DFT results

barium iridium oxide Ba8IrO2 in C2/m, (110) surface
functional: r2SCAN+rVV10
specific surface energy: 0.3 J m-2